Simulation summary

[BEEF-vdW] Ca3MgTi4O12 (Pm) (remark: doubtful: the cell and its end members may not have kept one structure): mixing energy relative to CaTiO3 and MgTiO3 in the Pnma structure = 9.436 meV per atom